TaNb3Co4Si4 in P-43m / SevenNet-0 (machine-learned potential) / bulk modulus 204 GPa